Simulation summary

When Zn₂Hg₂Se₃Te (space group P3m1) is calculated with DFT (PBEsol), the lowest optical-branch frequency at the BZ center (negative for an imaginary mode) is 19.69 cm^-1.
We ran r2SCAN meta-GGA on Be₄ZrTi (space group Immm) ((001) in-plane biaxial strain of +1%, no out-of-plane cell relaxation) and found that its lowest optical-branch frequency at the BZ center (negative for an imaginary mode) is 85.22 cm^-1.
When Sc₆Lu₂InS₃ (space group C2/m) is calculated with DFT (PBEsol), the lowest optical-branch frequency at the BZ center (negative for an imaginary mode) is 55.46 cm^-1.
We ran optB88-vdW on KAuTe (space group F4̄3m) and found that its lowest optical-branch frequency at the BZ center (negative for an imaginary mode) is 10.98 cm^-1.
When D022 VPt₃ (space group I4/mmm) (uniaxial strain ε = +1.5% along [110]) is calculated with PET-OMat-S (machine-learned potential), the lowest optical-branch frequency at the BZ center (negative for an imaginary mode) is 102.5 cm^-1.
When VSi₂C₃ (space group P3m1) is calculated with r2SCAN meta-GGA, the lowest optical-branch frequency at the BZ center (negative for an imaginary mode) is 157.3 cm^-1.
When Ga₂In₂BN₅ (space group Imm2) is calculated with MACE-MPA-0 (machine-learned potential), the lowest optical-branch frequency at the BZ center (negative for an imaginary mode) is -299.8 cm^-1.
We ran r2SCAN+D3(BJ)-ATM on Li2HgBr4 (space group P-42m) and found that its lowest optical-branch frequency at the BZ center (negative for an imaginary mode) is 34.31 cm^-1, its average ε∞ is 3.422, its n∞ (orientational average) is 1.850 and its Δn (ne − no) is 0.006.
When PtNb₂S₄Se₂ (space group C2/m) is calculated with rVV10, the lowest optical-branch frequency at the BZ center (negative for an imaginary mode) is 61.38 cm^-1.
When Ca₄Zn (space group I4/m) (same cell size and shape as Sr₄Zn) is calculated with HSE06 hybrid DFT, the lowest optical-branch frequency at the BZ center (negative for an imaginary mode) is 57.92 cm^-1.
When Hf₃Ru₂Au (space group P4/mmm) (same cell size and shape as Hf₃Ru₂Cu) is calculated with r2SCAN meta-GGA, the lowest optical-branch frequency at the BZ center (negative for an imaginary mode) is 59.49 cm^-1.
When HfZrRu₂As₂ (space group P4̄m2) is calculated with PET-OMAD-S (machine-learned potential), the lowest optical-branch frequency at the BZ center (negative for an imaginary mode) is 73.83 cm^-1.
We ran DFT (PBEsol) on ScCo2Al (space group Fm-3m) (on the lattice of ScCo2Sn) and found that its lowest optical-branch frequency at the BZ center (negative for an imaginary mode) is 178.8 cm^-1.
We ran HSE06 hybrid DFT on InTi₂C (space group R3m) (same cell size and shape as MgTi₂C) and found that its lowest optical-branch frequency at the BZ center (negative for an imaginary mode) is 81.46 cm^-1.
We ran DFT-LDA on CuAlSnSe₄ (space group I4̄) (biaxial ε∥ = +1%, (001) plane) and found that its lowest optical-branch frequency at the BZ center (negative for an imaginary mode) is 67.18 cm^-1.
When NbNi2 (space group Immm) (+1.2% biaxial strain in the (001) plane) is calculated with vdW-DF-cx (remark: doubtful: the differences between the cells may be largely numerical noise or rounding), the lowest optical-branch frequency at the BZ center (negative for an imaginary mode) is 162.7 cm^-1.